Calculated properties

Formula & Symmetry & Case & Method & Remark & Result \\
\hline
gas-phase reaction ZnH(OiPr) → ZnH(OH) + propene & - & - & ωB97M(2)//PBE0-D3(BJ) & not checked against measurements & reaction enthalpy at 298 K 57.7 kJ mol⁻¹ \\
platinum antimonide Pt$_{3}$Sb$_{2}$ & Ibam & r²SCAN geometry, c < a < b setting & r2SCAN meta-GGA & - & ρ₀λ product along a (constant mean free path approximation) 27.7 ×10⁻¹⁶ Ω m²; b-axis ρ₀λ figure of merit in the constant-mean-free-path approximation 21.5 ×10⁻¹⁶ Ω m²; ρ₀λ product along c (constant mean free path approximation) 21.6 ×10⁻¹⁶ Ω m²; ρ·λ (constant-MFP model, with ρ taken as 3/Tr σ) 23.3 ×10⁻¹⁶ Ω m² \\
surface reaction SiHN(C(CH$_{3}$)(NCH$_{3}$))(CH$_{3}$)(ads) → SiN(C(CH$_{3}$)(NCH$_{3}$))(CH$_{3}$)(ads) + H(ads) on RhSi(011) (MnP structure, Si termination, b < a < c) & - & - & RPBE//rev-vdW-DF2 & not checked against measurements & reaction energy with each species adsorbed separately -0.29 eV \\
one Cr atom on substrate-free monolayer 1H-MoSe$_{2}$ with one vacant Mo site & - & at the site where it adsorbs & r2SCAN+rVV10 & - & net Bader charge of Cr 1.08 e; site-projected moment of Cr (Hirshfeld scheme) 1.65 Bohr magnetons; total magnetic moment 0 Bohr magnetons; distance of closest approach between Cr and Se atoms 2.46 Å \\
a-SiOCN (11 at.% H, Si$_{40}$O$_{40}$N$_{18}$C$_{10}$H$_{14}$ supercell) & - & reaction Si-O + H2O → Si-OH + H-O of one molecule with one Si-O bond, at one 1.67 Å bond picked for a low product, with the attacked Si bonded to 3 O and 1 C, and the leaving O to 2 Si at an angle of 172° to the bond, with the molecule beside it, before it reacts & r2SCAN+rVV10 & the glass is a bond-switching model & Si···O separation of the attacked centre and the leaving atom 1.67 Å; Si–O_mol distance at the attacked Si 4.41 Å; O(molecule)–H(transferred) distance 0.97 Å; O···H distance (leaving atom to transferred atom) 3.68 Å \\
gas-phase reaction PF4 → PF3 + F & - & - & PBE0-D3(BJ) & - & reaction enthalpy for bond cleavage at 298 K 241.9 kJ mol⁻¹; reaction entropy change at 298 K, 1 bar 129 J/(mol K) \\
amorphous SiO2 with 4.1 OH per nm² & - & reaction OH* + HCOOH → O2CH* + H2O, 1.45 nm² cell, gas at 10 Pa & transition-state theory on ωB97M-V//r2SCAN+rVV10 & r2SCAN+rVV10 missed its lab check on sticking probabilities; a higher saddle may lie on the way; an unconfirmed saddle; one patch of a glass that a learned potential made; other bonds change too; the slab has a lower form; with estimated vibrations & log10 of the net rate per site in s⁻¹ at 150 °C, for this reaction in the absence of competing ones -2.3; log10 of the net rate per site in s⁻¹ at 250 °C, for this reaction in the absence of competing ones -2.1; log10 of the net rate per site in s⁻¹ at 350 °C, for this reaction in the absence of competing ones -1.9; log10 of the net rate per site in s⁻¹ at 450 °C, for this reaction in the absence of competing ones -1.8 \\
In$_{2}$O$_{3}$(111) (bixbyite, Ia-3, fluorinated surface, 3.4 F/nm²) & - & reaction In* + 3 F* + 3 Hhfac(g) → In vacancy + In(hfac)3(g) + 3 HF(g) at a top In atom (originally bonded to 3 O and 3 F), lateral cell area of 1.78 nm² & HSE06-D3(BJ)//r2SCAN+rVV10 & r2SCAN+rVV10 missed its lab check on which materials etch & overall reaction energy per removed atom 4.26 eV \\
Se at the Σ5 (310)[001] symmetric tilt grain boundary in fcc Cu & - & one solute atom per 0.81 nm² & DFT (PBEsol) & only its sign in r2SCAN was checked against measurements & Rice-Wang embrittlement energy per solute atom, signed negative for embrittlers and positive for cohesion enhancers, solute at its lowest-energy site on either fracture surface -1.82 eV \\
reaction Ru(EtCp)(dmpd)* → Ru(EtCp)* + dmpd* on Ru(0001) & - & dmpd: 2,4-dimethylpentadienyl & harmonic transition-state theory on rev-vdW-DF2 & this method missed its lab check on barriers; an adsorbed state has a lower form, perhaps behind a barrier; only an estimate, as no saddle converged & base-10 logarithm of the forward reaction rate constant in s⁻¹ at 200 °C 5.0; base-10 logarithm of the forward reaction rate constant in s⁻¹ at 300 °C 6.3; base-10 logarithm of the forward reaction rate constant in s⁻¹ at 400 °C 7.2 \\
the gas-phase dissociation BH2(AsH3) → BH2 + AsH3 & - & - & r2SCAN-D4//ωB97X-D3(BJ) & not checked against measurements; the neutral has a lower form & bond dissociation energy at 0 K 1.22 eV \\
Au-Al compound AuAl$_{2}$ & Fm$\bar{3}$m & Cl interstitial migration & PBEsol + harmonic transition-state theory on rescaled r2SCAN geometries and vibrations & not checked against measurements; the barrier differs much at the rougher settings that chose the path; most of the impurity would be trapped at vacancies, so a measured diffusivity would be lower; reaching this path from the most stable site may cost more & common logarithm of the diffusion constant in m² s⁻¹ at 100 °C -10.3; common logarithm of the diffusion constant in m² s⁻¹ at 400 °C -9.1; common logarithm of the diffusion constant in m² s⁻¹ at 800 °C -8.5; apparent activation energy of the diffusion coefficient at 400 °C 0.20 eV; base-10 logarithm of the Arrhenius prefactor for diffusion in m²/s at 400 °C -7.6 \\
amorphous In-Ga-Zn oxide (In:Ga:Zn = 1:2:1) & - & Ga atom (neighbours O at 1.85, 1.86 and 1.92 Å; nearest metal Zn at 2.85 Å; 1.82 Å from the defect) with the most spin in its sphere at an O vacancy (charge +1; the missing O was bonded to 2 Ga and 1 Zn; nearest metals Zn at 1.8 Å, Ga at 1.8 Å, Ga at 2.9 Å, Ga at 3.2 Å and Ga at 3.2 Å) & HSE06 on r2SCAN geometries & not checked against measurements; a learned potential made the glass; this method's Ga and In couplings were 30 to 70% too small in two measured radicals; the isotropic part lacks core polarization; this form is never the stable one in HSE06 & A$_{iso}$(⁶⁹Ga) 2255 MHz; principal ⁶⁹Ga hyperfine coupling constant of smallest magnitude 2174 MHz; gallium-69 principal hyperfine parameter A of intermediate magnitude 2174 MHz; principal ⁶⁹Ga HFCC (largest in magnitude) 2416 MHz \\
the reaction SiH2N(CH3)2* → SiHN(CH3)2* + H* on Mo(110) & - & - & harmonic transition-state theory on r2SCAN+rVV10//rev-vdW-DF2 & the same calculation in rev-vdW-DF2 missed its lab check on barriers & base-10 logarithm of the forward reaction rate constant in s⁻¹ at 200 °C 11.8; base-10 logarithm of the forward reaction rate constant in s⁻¹ at 300 °C 12.1; base-10 logarithm of the forward reaction rate constant in s⁻¹ at 400 °C 12.3; log10 of the reverse reaction rate per site in s⁻¹ at unit coverages and 300 °C 6.7 \\
gas-phase reaction MoCl5(NHMe2) → MoCl5 + HNMe2 & - & - & r2SCAN-D4//PBE0-D3(BJ) & this method missed its lab check & reaction enthalpy for bond cleavage at 298 K 109.8 kJ mol⁻¹ \\
tetragonal (P42/nmc) ZrO$_{2}$:In with In at a cation-site fraction of 6.25% and compensating V_O at an O-site fraction of 1.56% & - & epitaxially strained to the (111) plane of the polar phase at 0% biaxial strain, in its own lowest-energy orientation, single Zr$_{30}$In$_{2}$O$_{63}$ SQS & HSE06 on r2SCAN+rVV10 geometries & not checked against measurements & computed E$_{g}$ (counting any defect levels) 5.23 eV \\
polar orthorhombic (Pca2_1) HfO$_{2}$, Si on 6.25% of cation sites, dopants filling adjacent cation planes in turn, planes normal to the polar phase's c axis & - & Hf$_{30}$Si$_{2}$O$_{64}$ cell at its equilibrium lattice parameters & DFT-LDA & not checked against measurements & a 5.202 Å; cell length b 4.963 Å; unit-cell edge c 4.985 Å \\
aqueous reaction H3PO4 + H8O6Si4 (SMILES O[Si]1(O)O[SiH2]O[SiH2]O[SiH2]O1) → Si(OH)2(OP(O)(OH)2)(OSiH2OSiH2OSiH2OH) & - & undissociated solutes at 1 mol L⁻¹ in pure water, no explicit solvent molecules & LC-ωPBE-D3(BJ)/SMD//B3LYP-D4 & checked against only a few measurements & ΔG of reaction (25 °C) 21.2 kJ mol⁻¹ \\
the gas-phase dissociative ionization e⁻ + SiH2(NEt2)2 → SiH(NEt2)2 + H⁺ + 2 e⁻ & - & - & r2SCAN-D4//ωB97X-D3(BJ) & not checked against measurements & minimum energy thermochemically required for the reaction at 0 K 17.31 eV \\
vanadium oxide V$_{8}$O & P4$_{2}$/mnm & - & RPBE//rev-vdW-DF2 & not checked against measurements; open d shells are described poorly without a U & E$_{form}$ -0.44 eV per atom \\
interstitial H in loosely packed, low-density amorphous InGaZnO$_{4}$ (5.53 g/cm³) & - & 168-atom model no. 3 & HSE06 + transition-state theory with r2SCAN prefactors & a learned potential made the glass; the activation energy is too high, to judge by measurements; the highest saddle's energy is only estimated & common logarithm of the defect's diffusion coefficient in cm² s⁻¹, charge state +1, 100 °C -19.2; common logarithm of the defect's diffusion coefficient in cm² s⁻¹, charge state +1, 200 °C -15.7; common logarithm of the defect's diffusion coefficient in cm² s⁻¹, charge state +1, 300 °C -13.5; common logarithm of the defect's diffusion coefficient in cm² s⁻¹, charge state +1, 400 °C -11.9 \\
host Zn-O bond close to the interface of an amorphous HfO$_{2}$ film on amorphous InGaZn$_{4}$O$_{7}$ & - & 1.9 Å into the amorphous InGaZn4O7 from interface 2, total charge 0, reaction: among the atoms of Zn-O + HF, a step that breaks Zn-O, Zn-F, O-Hf, Hf-O and O-H and forms Zn-F, O-Hf, O-H and Hf-O & r2SCAN meta-GGA & one path at one site in one model; may include a change elsewhere in the stack; an end point may not be fully relaxed; not checked against measurements & E$_{FS}$ − E$_{IS}$ 0.40 eV \\
oxygen vacancy near the SiO$_{2}$/Si(110) interface & - & d = 0.2 Å into a-SiO$_{2}$ from interface 1, 2 Si nearest neighbors, E$_{F}$ − E$_{V}$(Si) = 0, O$_{2}$-molecule chemical potential & r2SCAN meta-GGA & one site in one model; not converged with the cell's size; not checked against measurements & formation energy of the defect with charge q = +2 6.48 eV \\
hydroxylated m-ZrO$_{2}$($\bar{1}$11) with 4.5 bridging OH groups per nm² & - & reaction O-H* + BCl3 → O-BCl2* + HCl (first ligand exchange), 1.33 nm² slab cell & transition-state theory on RPBE//r2SCAN+rVV10 & r2SCAN+rVV10 missed its lab check on barriers & log10(k/s⁻¹) from the adsorbed state at 100 °C -4.2; log10(k/s⁻¹) from the adsorbed state at 200 °C -0.7; log10(k/s⁻¹) from the adsorbed state at 300 °C 1.6; log10(k/s⁻¹) from the adsorbed state at 400 °C 3.2 \\